Calculations on CH3N adsorbed on the Al/Rh-terminated RhAl(110) surface with rev-vdW-DF2 yield a shortest N–Al bond length between adsorbate and surface of 1.90 Å, a shortest N–Rh bond length between adsorbate and surface of 2.26 Å, a r(C–H) within the adsorbate of 1.10 Å and a r(C–N) within the adsorbate of 1.47 Å.
With rev-vdW-DF2, we obtain for SiN on the Al-terminated (100) surface of RuAl a shortest N–Al bond length between adsorbate and surface of 1.89 Å, a shortest N–Ru bond length between adsorbate and surface of 2.42 Å, a shortest Si–Al bond length between adsorbate and surface of 2.42 Å, a shortest Si–Ru bond length between adsorbate and surface of 2.83 Å and a r(N–Si) within the adsorbate of 1.76 Å.